Formula	Theory	Remark	Adatom-surface atom exchange rate per path at 25 °C [s⁻¹]	Adatom-surface atom exchange rate per path at 100 °C [s⁻¹]	Adatom-surface atom exchange rate per path at 250 °C [s⁻¹]	Adatom-surface atom exchange rate per path at 400 °C [s⁻¹]
single Mo adatom on the Al_0.75Pd_0.25 top layer of Al(111)	transition-state theory on r²SCAN+rVV10	not checked against measurements; the adatom is partly embedded, or the surface buckles under it; functionals disagree on its spin; the added element's arrangement is assumed; the prefactor is assumed, and may be tenfold off; only a scale, as the barrier is under 3 kT	1e+12	1.4e+12	2e+12	2.5e+12